Calculated properties

| Crystal | Space group | System | Functional | E_vac − E_VBM [eV] |
|---|---|---|---|---|
| MgHg2Se3 | Imm2 | (010) surface, ending in HgSe over MgSe, from the bulk band edges | r2SCAN+rVV10 | 6.07 |